Task: estimate the r²SCAN result for Au<sub>2</sub>Gd<sub>2</sub>In (P4/mbm).
Answer: lowest zone-center optical phonon frequency (negative if imaginary) 49.71 cm⁻¹

Task: estimate the PET-OMat-S (machine-learned potential) result for CdSe<sub>3</sub>Sn<sub>2</sub> (Immm).
Answer: lowest zone-center optical phonon frequency (negative if imaginary) -41.47 cm⁻¹

Task: estimate the PET-OMat-S (machine-learned potential) result for Nb2Os3Sn2 (R3m).
Answer: lowest zone-center optical phonon frequency (negative if imaginary) 96.11 cm⁻¹

Task: estimate the r²SCAN result for alpha-Li<sub>6</sub>O<sub>6</sub>U.
Answer: lowest zone-center optical phonon frequency (negative if imaginary) 45.15 cm⁻¹, average high-frequency dielectric constant 3.038, static refractive index n(0) averaged over directions 1.743 and birefringence n<sub>∥</sub> − n<sub>⊥</sub> relative to the optic axis -0.065

Task: estimate the MACE-MPA-0 (machine-learned potential) result for PdPtTe<sub>4</sub> (Pca2<sub>1</sub>).
Answer: lowest zone-center optical phonon frequency (negative if imaginary) 32.95 cm⁻¹

Q: What does MACE-MPA-0 (machine-learned potential) give for Hg<sub>3</sub>Pb<sub>2</sub>SeTe<sub>4</sub> (I4mm)?
A: The lowest zone-center optical phonon frequency (negative if imaginary) is -44.36 cm⁻¹.

Q: What does MACE-MPA-0 (machine-learned potential) give for CdPrSe<sub>3</sub>Tl (Cmcm)?
A: The lowest zone-center optical phonon frequency (negative if imaginary) is 12.78 cm⁻¹.

Q: What does SevenNet-0 (machine-learned potential) give for CdMnO<sub>5</sub>Sr<sub>2</sub> (Immm) (remark: not the ground state)?
A: The lowest zone-center optical phonon frequency (negative if imaginary) is -102.3 cm⁻¹.

Task: estimate the PET-MAD-S 1.6+D3(BJ) (machine-learned potential) result for Pt<sub>2</sub>Se<sub>6</sub>Zr (C2/m).
Answer: lowest zone-center optical phonon frequency (negative if imaginary) 18.08 cm⁻¹

Q: What does r²SCAN give for layered perovskite La<sub>2</sub>O<sub>7</sub>Ti<sub>2</sub> (P2<sub>1</sub>)?
A: The lowest zone-center optical phonon frequency (negative if imaginary) is 38.61 cm⁻¹, the average high-frequency dielectric constant is 5.169 and the static refractive index n(0) averaged over directions is 2.273.

Task: estimate the AM05 result for Nb2C (P-3m1).
Answer: lowest zone-center optical phonon frequency (negative if imaginary) 159.0 cm⁻¹

Task: estimate the LDA result for AlScSi<sub>2</sub> (P-3m1).
Answer: lowest zone-center optical phonon frequency (negative if imaginary) 115.6 cm⁻¹